DFT results

[HSE06 hybrid DFT] LaSr₂NaS₄ (space group P2/m), neutral Vac_Sr (site 1 of 2), 32-atom supercell, referenced to the pure elements (remark: doubtful: it includes the strain energy of another functional's geometry): formation energy E_f = 7.79 eV
[DFT (PBEsol)] HfCu₂SSe₂ (space group P1̄), neutral Xeᵢ, 24-atom supercell, referenced to the pure elements: formation energy E_f = 6.11 eV